{"formula": "cubic Al (aluminum)", "sg": "Fm-3m, cubic", "case": "platinum–vacancy pair, lowest-energy state along the hop path", "xc": "r²SCAN", "remark": "the same calculation in PBEsol missed its lab check", "V_rel [Å³]": -9.4}
{"formula": "wurtzite GaN", "sg": "P63mc", "case": "Ag on Ga's site, charge -2, no free-carrier scattering, averaged over directions", "xc": "PBEsol (partly with r2SCAN force constants) + T-matrix and Boltzmann transport", "remark": "the same calculation in r2SCAN missed its lab check on dopants that give free carriers; the defect's scattering is probably a little low", "critical defect density nc for a 10% loss of lattice thermal conductivity (LTC) at 300 K [cm^-3]": 2.9e+18, "critical defect density nc for a 50% loss of lattice thermal conductivity (LTC) at 300 K [cm^-3]": 5.4e+19}
{"formula": "reaction AlH2(N(CH3)3)* → AlH(N(CH3)3)* + H* on Al-terminated θ-CuAl2(001)", "xc": "rev-vdW-DF2", "remark": "the surface itself rearranges", "dTS(Al-H), breaking bond [Å]": 4.13, "imaginary frequency of the transition state (magnitude, rigid slab) [1/cm]": 402, "ZPE correction to Ea,fwd [eV]": -0.05}
{"formula": "(OH + H)/Si0.5Ge0.5(100) (Si–OH and Ge–H on each dimer, alternate sides of the row)", "case": "surface Ge atom (bonded to H, 2 Ge and Si; 1.5 Å below the surface's top heavy atom)", "xc": "r2SCAN+rVV10", "remark": "one random arrangement of the alloy", "length of the Ge–H bond [Å]": 1.54, "shortest Ge–Ge bond [Å]": 2.44, "longest Ge–Ge bond length [Å]": 2.45, "length of the Ge–Si bond [Å]": 2.46}
{"formula": "H-passivated Si(100)-2×1 with each dimer atom bonded to one H", "case": "reaction Si-H* + TiBr4 → Si-Br* + TiHBr3, slab cell with a surface area of 1.18 nm²", "xc": "r2SCAN+rVV10", "Si–Br separation at the saddle point for the bond that forms [Å]": 2.39, "Ti–H separation at the saddle point for the bond that forms [Å]": 1.75, "Si–H separation at the saddle point for the bond that breaks [Å]": 2.03, "Ti–Br separation at the saddle point for the bond that breaks [Å]": 2.67, "lower bound on the imaginary frequency of the transition state [1/cm]": 52, "ZPE correction to ETS (reference: separated reactants) [eV]": -0.03}
{"formula": "otherwise adsorbate-free Ge(001)-(2×1)", "case": "reaction PH2* → PH* + H* (decomposition of an adsorbed fragment; the group's H moves to a surface Ge atom that is two bonds from its site, and its P atom bonds to a surface Ge atom that is two bonds from its site) at the two atoms of one dimer (Ge-PH2 and Ge-H), lateral cell area of 2.56 nm²", "xc": "r2SCAN+rVV10", "remark": "a bare dimer is flat rather than buckled in some state", "ZPE contribution to the activation energy [eV]": -0.11, "ZPE(final state) − ZPE(initial state) [eV]": -0.02}
{"formula": "Ru(0001) with one hcp-bound O atom per four top-layer Ru atoms (2×2 periodicity)", "case": "C atom (in C2H6N; bonded to 3 H and N; one of 2 alike) of reacted Sn(NMe2)4 (split into C6H18N3Sn (on Ru) and C2H6N (on Ru)), 0.99 nm⁻² coverage", "xc": "r2SCAN ΔSCF on r2SCAN+rVV10 geometries", "remark": "not checked against measurements; other products may be lower", "vacuum-referenced C 1s binding-energy shift (using the adsorbate-free surface work function) relative to C bonded to 3 H and N in gaseous Sn(NMe2)4 [eV]": -1.03, "initial-state ΔBE of C 1s (reference: C bonded to 3 H and N in Sn(NMe2)4 vapor, work function of the adsorbate-free surface added) [eV]": 1.33, "final-state (screening) part of the C 1s shift (relative to C bonded to 3 H and N in gaseous Sn(NMe2)4, after adding the adsorbate-free surface's work function) [eV]": -2.36}
{"formula": "amorphous In-Ga-Zn oxide (In:Ga:Zn = 2:1:2)", "case": "Zn atom (bonded to 4 O; to 5 O without the defect; 2.67 Å from the defect) at an O vacancy (charge +2; the missing O was bonded to 2 In and 1 Zn; nearest metals In at 2.1 Å, In at 2.4 Å, Zn at 2.7 Å, Ga at 3.1 Å and Zn at 3.4 Å)", "xc": "r²SCAN", "remark": "not checked against measurements; a learned potential made the glass; without the cell's charged background, about 0.2 eV higher per unit of positive charge; with the core hole its sign may differ", "Zn 1s BE shift (initial state only) vs. mean Zn BE of the defect-free film [eV]": -0.06, "initial-state zinc 1s core-electron binding energy minus that of the same atom without the defect [eV]": 0.55}
{"formula": "Si–O bond-breaking reaction of the SiO2 model cluster Si(OSiH3)F2-OSiH3 with HO2⁻ (O–O bond retained) in water", "case": "extra explicit waters: 3, etchant: 1 M, mechanism: associative", "xc": "ωB97M-V/SMD//B3LYP-D4", "remark": "this method missed its lab check; the change with temperature is unreliable", "ΔG‡(80 °C, largest rise from reactants or any earlier minimum, incl. off-path) [kJ/mol]": 73.4, "log10 of the pseudo-first-order Eyring rate constant per bond in s⁻¹ at 80 °C and 1 mol/L etchant": 2.0}
{"formula": "bare (111) face of platinum", "case": "reaction RuCp2 → C10H9Ru* + H* (by C-H scission; RuCp2 = bis(cyclopentadienyl)ruthenium), slab cell with a surface area of 1.07 nm²", "xc": "optB88-vdW//r2SCAN+rVV10", "remark": "r2SCAN+rVV10 missed its lab check on barriers; a higher saddle may lie on the way; its electronic state is in doubt", "TS energy relative to separated reactants [eV]": -0.78}
{"formula": "amorphous indium gallium zinc oxide with an atomic ratio of In:Ga:Zn = 4:2:3", "case": "In atom (neighbours O at 2.06, 2.14, 2.20 and 2.21 Å; nearest metal Ga at 2.97 Å; 1.89 Å from the defect) with the most spin in its sphere at an O vacancy (charge +1; the missing O was bonded to 1 In and 2 Ga; nearest metals Ga at 1.8 Å, In at 1.9 Å, Ga at 2.9 Å, In at 3.0 Å and Zn at 3.3 Å)", "xc": "HSE06 on r2SCAN geometries", "remark": "not checked against measurements; a learned potential made the glass; this method's Ga and In couplings were 30 to 70% too small in two measured radicals; the isotropic part lacks core polarization; this form is never the stable one in HSE06", "a_iso(¹¹⁵In) [MHz]": 2969, "principal value of A(¹¹⁵In) with the smallest magnitude [MHz]": 2886, "principal value of A(¹¹⁵In) with the second-largest magnitude [MHz]": 2889, "largest-magnitude principal value of the ¹¹⁵In hyperfine tensor [MHz]": 3131}
{"formula": "the aqueous equilibrium [SnF5(OH)]²⁻ + HF ⇌ [SnF6]²⁻ + H2O", "xc": "r2SCAN-D4/SMD//B3LYP-D4 with 12 explicit outer waters", "remark": "not checked against measurements, and ωB97M-V/SMD's mean absolute error on binding constants is 1.8 log units", "decimal logarithm of the equilibrium constant K at 25 °C": 1.4}
{"formula": "Me-amd adsorbed on Al/Ni-terminated NiAl(110) precovered with 12.8 Al per nm²", "case": "0.94 nm² cell, Me-amd: N,N'-dimethylacetamidinate", "xc": "rev-vdW-DF2", "remark": "this method missed its lab check on clean surfaces", "reaction energy to form it from the gases CH4, NH3 and H2 [eV]": 2.88, "ΔE_ads relative to the clean surface (positive = weaker adsorption) [eV]": -0.30}
{"formula": "perovskite SrHfO3 with 4 Ba for Sr in 8 formula units", "case": "one quasi-random cell, stress-free, space group Pmm2", "xc": "r2SCAN+rVV10", "remark": "not checked against measurements", "effective CN of Ba atoms": 10.8, "largest deviation of Ba from its ideal lattice site [Å]": 0.06, "mean bond distance around Hf [Å]": 2.079, "minimum first-shell bond length R_min of Hf [Å]": 2.060, "effective CN of Hf atoms": 6, "largest deviation of Hf from its ideal lattice site [Å]": 0.03}
{"formula": "cubic CoSi2 (cobalt disilicide)", "sg": "Fm-3m, cubic", "case": "slip by 1/2[1-10] on the (111) plane, narrowly spaced planes, interplanar spacing 0.77 Å", "xc": "LDA on r2SCAN geometries", "remark": "not checked against measurements", "unstable stacking energy, atoms relaxed only perpendicular to the fault plane [mJ/m²]": 3275}
{"formula": "cubic cadmium sulfide", "sg": "F-43m, cubic", "case": "molybdenum substituting for cadmium", "xc": "HSE06", "spectral width of the emission at T = 300 K (h⁺ capture, initial q = +1) [eV]": 0.44}